Calculated properties

compound & symmetry & case & method & remark & result \\
\hline
intermediate of the gas-phase ligand exchange TaCp(CO)4 + AlCl3 → TaCl(CO)4 + AlCpCl2 & - & spin singlet, original and newly formed bonds coexisting & ωB97X-D3(BJ) & - & relative entropy at 298 K and 1 bar (vs. separated reactants) -185.4 J/(mol K); r(Ta–Cl) for the extra bond linking the two reactants 2.67 Å; Mayer bond order (MBO) of the additional Ta–Cl bond linking the reactants 0.35; Hirshfeld charge of the first reactant fragment 0.01 e \\
reaction Ti(CH3CH(CH3)O)* → Ti* + CH3CH(CH3)O* on Si/Ti-terminated C54-TiSi2(131) (axes a < b < c) & - & - & RPBE//rev-vdW-DF2 & - & forward barrier Ea,fwd, referenced to the adsorbed reactant 0.57 eV \\
wurtzite GaN with Gd on 33.3% of the cation sites & - & (0001) film at -3% biaxial strain, one quasi-random Ga32Gd16N48 cell, uniform polarization reversal through the layered hexagonal structure & r²SCAN+rVV10 & not checked against measurements & polarization reversal barrier 431.3 meV per formula unit; reaction energy of polarization switching, E_final − E_initial, without dopant rearrangement 5.4 meV per formula unit \\
a-GeS₂ & - & one Xe atom, diffusion bottleneck in a single cell, its center 2.39 Å from the closest atom of the guest-free glass, closest contact d(Xe–S) = 3.21 Å & rev-vdW-DF2 on r²SCAN+rVV10 geometries & not checked against measurements; a learned potential made the glass; the top is approximate, as no saddle converged & percolation barrier for permeation through the glass, measured from the free gas 0.86 eV; ETS − E_min for diffusion (TS: highest point of the easiest path through the glass, min: lowest-energy site) 1.30 eV \\
an extra Ru atom in amorphous SrTiO3 & - & charge 0, mean over cells & PBEsol on r²SCAN geometries & not checked against measurements; a learned potential made the glass; a lower path may be missing & ΔE‡ for 10 Å migration from the lowest-energy site 2.85 eV \\
Al–N(CH₃)₂ bond cleavage in Al(N(CH₃)₂)2Cl* giving Al(N(CH₃)₂)Cl* + N(CH₃)₂* on the Al termination of NiAl(100) & - & - & harmonic transition-state theory on rev-vdW-DF2 & this method missed its lab check on barriers & log10 of the forward rate coefficient in s⁻¹ at 200 °C 5.2; log10 of the forward rate coefficient in s⁻¹ at 300 °C 6.7; log10 of the forward rate coefficient in s⁻¹ at 400 °C 7.8; lg(k_rev/s⁻¹) at 300 °C, site-normalised, unit coverages 6.1; log10 γ at 300 °C, γ = reaction probability per gas-surface collision 0.0 \\
initially bare Ge(100), with buckled dimers (p(2×2)), then modified (added O: 0.8 per nm²) & - & recoil ejection of O from the surface, kick along the outward normal to the O atom, which has 2 O-Ge bonds to the surface and is outermost, 1.28 nm² cell at 0 K & r2SCAN meta-GGA & this method missed its lab check on differences between elements' cohesive energies & unrelaxed binding energy of O (cost of removal as a neutral atom, all atoms fixed) 6.13 eV \\
amorphous In-Ga-Zn oxide (In:Ga:Zn = 2:1:3) & - & Zn atom (bonded to 5 O; 3.80 Å from the defect) at an O vacancy holding one H (charge -1; as H on metal; the missing O was bonded to 1 In, 1 Ga and 1 Zn; nearest metals Zn at 1.7 Å, Ga at 1.7 Å, In at 2.3 Å, In at 2.8 Å and Zn at 3.2 Å) & HSE06 on r²SCAN geometries & such values missed their lab check; a learned potential made the glass; it may ionize in a larger cell; metals trap two of the electrons, and in HSE06 such forms are almost never as stable as charge +1; the sign means little, as η is near 1 & ⁶⁷Zn quadrupolar coupling constant C_Q -6.4 MHz \\
monoclinic IGZO & P2/m & pair made of substitutional Si on the Ga site and an interstitial F atom, cation-ordered cell, M = 2 μB at charge +2, M = 1 μB at charge +1 & HSE06 hybrid DFT & the same atoms are lower as another defect; the pair isn't bound at some charges; such energies were too low in their lab check & photon energy of vertical emission on electron capture at charge +2, if radiative 1.55 eV; vertical photoionization energy for hole emission from charge state +2 1.47 eV \\
aqueous oxidation of the Si-H bond of Si-H on the dimer of a nine-atom cage cut from Si(100) and capped with H (a cluster model of silicon) by H2O2 with NH3 & - & 3 extra explicit H2O, preassociated etchant at 1 mol/L, multistep oxidation & PBE0-D3(BJ)/SMD//B3LYP-D4 & this method missed its lab check & free energy of the pre-reaction complex with respect to the isolated reactants at 25 °C 29.0 kJ mol⁻¹; Gibbs free energy change at 25 °C from the separated reactants to transition state 1 (Si-O bond-forming step) 68.0 kJ mol⁻¹; G(adduct intermediate) − G(separated reactants) at 25 °C 56.8 kJ mol⁻¹; Gibbs free energy of TS2 (H–O bond formation, Si–H and O–O bond cleavage) relative to the separated reactants at 25 °C 97.5 kJ mol⁻¹; free energy of the product complex with respect to the isolated reactants at 25 °C -381.8 kJ mol⁻¹ \\
fluorinated TiO₂ anatase (001) with on-top F at 4.7 per nm² & - & etch step *TiF + *O + HF(g) + HF(g) → *TiF-F + *O-H + HF(g) (HF splitting its H-F bond over TiF and O, with a second HF as the proton's relay), in-plane supercell area: 1.28 nm2 & ωB97M-V//r²SCAN+rVV10 & not checked against measurements; a higher saddle may lie on the way; the saddle covers only a later part of the step & E_act relative to an intermediate state 0.43 eV; transition-state energy relative to the separated reactants -0.81 eV; overall barrier height with desorption, max(Ej − Ei) for state j after state i 0.68 eV \\
zircon-type hafnium silicate & - & substitutional Ni on the Hf site, lowest-energy configuration for each charge state & HSE06 hybrid DFT & not checked against measurements & defect relaxation volume in charge state -1 at EF = E_VBM -3.0 Å^3; relaxation volume ΔV_rel of the -1 charge state, Fermi energy at the conduction band edge -6.9 Å^3 \\
the reaction HF* → F* + H* on Si-terminated MnP-type RhSi(011) (axes b < a < c) precovered with 17.7 F per nm² & - & 1.58 nm² cell & rev-vdW-DF2 & this method missed its lab check on clean surfaces' barriers; the layer has a lower arrangement that the search missed; the surface itself rearranges; the layer rearranges into a lower form than its reference; may include a further rebuilding of the surface; the clean surface was searched harder than the layer; only an estimate, as no saddle converged; a reactant or product has no intact minimum & transition-state destabilization relative to the clean surface, both energies referenced to the gas (positive = less stable) 1.09 eV \\
La-V co-doped m-HfO₂ (P21/c), 6.25 cat% La and 6.25 cat% V & - & unstressed, disorder represented by a single Hf₂₈La₂V₂O₆₄ quasirandom cell & r2SCAN meta-GGA & not checked against measurements & ΔE vs. Pca2_1 -40.9 meV per formula unit \\
Si₄O₅N₂/Si(001) interface & - & Si dangling bond (backed by three Si, a centre of the Pb family) with added Br near the interface, z = 0.9 Å into Si, with z = 0 at interface 1 & HSE06 hybrid DFT & one site in one model; shallow levels aren't counted; a lower structure may be missing & q for all EF within the Si band gap 0.00 e \\
amorphous In-Ga-Zn oxide (In:Ga:Zn = 3:2:1) & - & Ga atom (bonded to 4 O; 2.36 Å from the defect) at an O vacancy (charge +2; the missing O was bonded to 1 In and 2 Ga; nearest metals In at 2.3 Å, Ga at 2.3 Å, Ga at 2.4 Å, In at 2.9 Å and In at 3.4 Å) & r2SCAN meta-GGA & such values missed their lab check; a learned potential made the glass; includes a lasting rearrangement of the glass & C_Q(⁷¹Ga) -26.8 MHz; asymmetry ηQ of the quadrupole coupling tensor 0.45 \\
theta-Al2O3 & C2/m & Si on Al's site next to a vacancy of O, charge 0, spin 1/2, on the Al site with 4 O at a mean 1.77 Å and the O site with 3 Al at a mean 1.79 Å, about C1 symmetry, nucleus: O with 3 Al at 1.75 to 1.88 Å, 1.87 Å from the atom with the most spin & HSE06 hybrid DFT & - & ¹⁷O principal hyperfine coupling constant (smallest in magnitude) -39.0 MHz; intermediate-magnitude principal value of the ¹⁷O hyperfine tensor -39.0 MHz; principal component of A(¹⁷O) with the largest absolute value -59.4 MHz; core-polarization contribution to the ¹⁷O isotropic hyperfine coupling constant 4.78 MHz \\
perovskite-structured NaTaO₃ & - & epitaxial (110) film at 0% misfit strain, P1̄ symmetry, apc ≤ bpc, single-domain state at 0 K, strain held fixed & r²SCAN+rVV10 with PBEsol's Born charges and ε∞ & this method missed its lab check; the soft mode is very sensitive to the pseudopotentials & effective out-of-plane k value over ±1 MV/cm 117; out-of-plane induced polarization at 1 MV/cm 10.28 μC/cm2; out-of-plane Wst at 1 MV/cm 4.85 J/cm³ \\
AlN:Zn,Hf (16.7 and 16.7 cat%, respectively), layered hexagonal structure with the layers fixed flat & - & εxx = εyy = +2% referred to the wurtzite phase's (0001) plane, one SQS realization, Al₃₂Zn₈Hf₈N₄₈ & HSE06 on r²SCAN+rVV10 geometries & not checked against measurements & ΔE vs. wurtzite film 205.4 meV per formula unit \\
reaction Mo((CH3)3CN)2(N(CH3)2)2* → Mo((CH3)3CN)(N(CH3)2)2* + (CH3)3CN* on Si-terminated tetragonal MoSi2(112) precovered with 2.4 N(CH3)2 per nm² & - & periodic surface cell of 1.65 square nanometres & optB88-vdW//rev-vdW-DF2 & the same calculation in rev-vdW-DF2 missed its lab check on clean surfaces' barriers; the surface itself rearranges; the layer rearranges into a higher form than its reference, and a lower one may exist; the clean surface was searched harder than the layer; it binds differently on the clean surface; the clean surface's value is doubtful & transition-state destabilization relative to the clean surface, both energies referenced to the gas (positive = less stable) 1.00 eV \\
elementary step N₂O* → NO* + N* on CO-covered Ir(111) with 7.8 preadsorbed CO per nm² & - & periodic surface cell of 1.03 square nanometres & harmonic transition-state theory on rev-vdW-DF2 & this method missed its lab check on clean surfaces' barriers; the layer rearranges into a higher form than its reference, and a lower one may exist; the barrier may be too high, as the path starts above the reactants' lowest state & log10 of the forward rate coefficient in s⁻¹ at 200 °C 7.1; log10 of the forward rate coefficient in s⁻¹ at 300 °C 8.2; log10 of the forward rate coefficient in s⁻¹ at 400 °C 9.0 \\
one Se atom on freestanding h-BN monolayer with a 4-atom nanopore (one B and its 3 nearest neighbours missing) & - & transition-state structure for through-plane transport & r²SCAN+rVV10 & bonds of the sheet break open & ω_max of the guest (harmonic, fixed sheet) 351 cm-1; harmonic wavenumber ν̃ of the 2nd highest guest mode (rigid membrane) 288 cm-1 \\
amorphous In-Zn oxide (In:Zn = 1:3) & - & O atom (neighbours Zn at 1.91 Å (which has 3 O), Zn at 1.97 Å (4 O), Zn at 2.02 Å (4 O), Zn at 2.03 Å (4 O); 2.91 Å from the defect) at an O vacancy holding one H (charge +1; as H on metal; the missing O was bonded to 1 In and 3 Zn; nearest metals Zn at 1.8 Å, Zn at 2.0 Å, In at 2.4 Å, Zn at 2.5 Å and Zn at 3.0 Å) & HSE06 on r²SCAN geometries & such values missed their lab check; a learned potential made the glass & ¹⁷O QCC (C_Q) -1.92 MHz; asymmetry ηQ of the quadrupole coupling tensor 0.86 \\
bare Mo(110) & - & band of the rock of CH3 bonded to C (4 modes per cell) at the reacting site after the step Ru(dmbd)(CO)3 → Ru(dmbd)(CO)2* + CO* (dmbd = 2,3-dimethylbutadiene), 1.1 nm² cell & r²SCAN+rVV10 & not checked against measurements; the product may have lower forms & infrared intensity per cell for polarization perpendicular to the surface 12 km/mol \\
amorphous In-Ga-Zn oxide (In:Ga:Zn = 3:1:1) & - & In atom (neighbours O at 2.10, 2.15, 2.16, 2.20, 2.25 and 2.32 Å; nearest metal In at 3.14 Å; 4.61 Å from the defect) at an O vacancy holding one H (charge 0; as H on metal; the missing O was bonded to 1 In and 3 Zn; nearest metals Zn at 2.0 Å, Zn at 2.0 Å, In at 2.2 Å, Zn at 2.8 Å and In at 3.0 Å) & r2SCAN meta-GGA & a learned potential made the glass; it may ionize in a larger cell; this form is never the stable one in HSE06 & Ns↑ − Ns↓ in the atom's PAW sphere 0.003 electrons; α minus β p-electron population in the atom's PAW sphere 0.002 electrons; net spin of d character in the atom's projector augmented-wave sphere 0.002 electrons \\
Ta at the Rh(111)/TiN(111) coincidence interface with Ti-terminated TiN & - & one impurity atom per 1.00 nm², near-coincidence match of 16:13 surface cells, in-plane rotation 13.9°, misfit accommodated by straining TiN -0.4% and -0.4% & RPBE & not checked against measurements; an idealized interface, with no sites tried inside the TiN & E_seg,min (from a bulk Rh substitutional site, negative if bound) 0.15 eV \\
β-gallium oxide & C2/m & substitutional Fe on the Ga site, Ga octahedral site, q=+1, 2 unpaired spins & r2SCAN meta-GGA & - & Fe off-site displacement Δr 0.05 Å \\
dissociation of adsorbed CHC into C2* and H* on the Ru/Si-terminated (110) surface of CsCl-type RuSi at an extra Si precoverage of 14.4 nm⁻² & - & periodic surface cell of 0.97 square nanometres & RPBE//rev-vdW-DF2 & an adsorbed state may be short-lived; the barrier may be too high, as the path starts above the reactants' lowest state; the surface itself rearranges & forward barrier Ea,fwd, referenced to the adsorbed reactant 1.95 eV \\
Ru(CH₂CHCHCH₂)(CO)₃* dissociation into Ru(CH₂CHCHCH₂)(CO)₂* and CO* on O-precovered Ru(0001) (10.1 O/nm²) & - & periodic surface cell of 1.59 square nanometres & harmonic transition-state theory on RPBE//rev-vdW-DF2 & the barrier may be too high, as the path starts above the reactants' lowest state; the saddle has no imaginary mode on a rigid slab; may be too fast, as any rise to the separated fragments isn't counted & log10 of the probability of reaction per impinging gas molecule at 300 °C, provided the layer does not block it -20.9 \\
Q³ α-cristobalite SiO₂(101) surface (4.9 SiOH nm⁻²) & - & band of the Si-O stretch of OH bonded to Si (mixed with the bend of OH bonded to Si; motion of the slab's own bonds; 6 modes per cell) at the reacting site before the step Ru(chd)(CO)3 → Ru(chd)(CO)2* + CO (chd = 1,3-cyclohexadiene), slab model with a cell area of 1.6 nm² & r²SCAN+rVV10 & such values missed their lab check in r2SCAN+rVV10 & minimum harmonic wavenumber among the band's modes 890 cm-1; harmonic frequency ω of the band's highest-frequency mode 956 cm-1; ν̃_harm (E ⊥ surface) 919 cm-1; harmonic vibrational wavenumber for polarisation in the surface plane 914 cm-1 \\
Pt diffusion along the coincidence interface of Cu(111) with Si-terminated 3C-SiC(111) & - & matched at 13:9 surface cells, rotated by 13.9°, SiC strained by -1.4% and -1.4% & DFT (PBEsol) & the same calculation in r2SCAN missed its lab check; an idealized interface & activation energy for diffusion along [1̄01] (including any defect formation energy) 2.24 eV; activation energy for diffusion along [12̄1] (including any defect formation energy) 2.24 eV; activation energy in the easiest direction minus the bulk value -0.18 eV; effective boundary activation energy with segregation, Qgb + E_seg, minus the bulk activation energy (lowest-Q direction) -0.61 eV \\
the reaction Co(Me-amd)2(g) + 2 SiH3CH3(g) → CoSi2(s) + 2 CH3CHNCH3(g) + C2H4(g) + 2 HCN(g) + 5 H2(g) & - & Me-amd: N,N'-dimethylacetamidinate & r²SCAN+rVV10//rev-vdW-DF2 & this method missed its lab check, putting depositions too far uphill & reaction energy (electronic) 3.62 eV; reaction free energy at 200 °C with each gas at 1 bar -1.34 eV; reaction free energy at 300 °C with each gas at 1 bar -2.21 eV; reaction free energy at 400 °C with each gas at 1 bar -3.09 eV \\